Calculated properties

crystal  case  method  remark  Fermi-contact hyperfine coupling a for silicon-29 [MHz]  b(²⁹Si) (A∥ = a + 2b) [MHz]
Si  substitutional indium atom ($\mathrm{In_{Si}}$), charge 0, spin 1/2, about Cs symmetry, nucleus: Si with 4 Si at 2.33 to 2.36 Å, 2.33 Å from the atom with the most spin  HSE06 hybrid DFT  the cell is far too small for this state; the isotropic part lacks core polarization  4.54  -2.41